DFT results

formula	symmetry	functional	remark	net magnetization [Bohr magnetons per atom]
titanium chromium carbide (TiCrC2)	R-3m	DFT-PBEsol	-	0.00
cadmium(II) telluride (CdTe)	-	HSEsol	-	0.00
scandium palladium boride (ScPd2B)	P6222	DFT-r2SCAN	-	0.00
PbBiSe2Br	Pnma	DFT-HSE06	-	0.00
iron monoxide (FeO)	C2/c	DFT-HSE06	-	0.00
vanadium molybdenum oxide (VMo2O6)	P42/mnm	r2SCAN+U	-	0.56
Ti2VO4	C2/m	r2SCANh	-	0.00
tribarium silicate (Ba3SiO5)	I4/mcm	DFT-r2SCAN	-	0.00
HfNb6Mo2	C2/m	DFT-r2SCAN	-	0.00
Sr2VO(AsO4)2	Cc	DFT-HSE06	the magnetic order is undecided	0.07
kotoite-type trimagnesium diborate	-	r2SCAN+rVV10	-	0.00
lithium magnesium hydride (Li2MgH4)	Cmmm	DFT-r2SCAN	-	0.00
TiNiTeO6	P-31c	r2SCAN+U	-	0.00
rubidium potassium gold phosphide (RbK2Au3P2)	R-3m	r2SCAN+rVV10	-	0.00
wolframite-type MgMoO4	P2/c	DFT-r2SCAN	-	0.00
ordered MnSb0.75As0.25	P-6m2	DFT-r2SCAN	-	1.87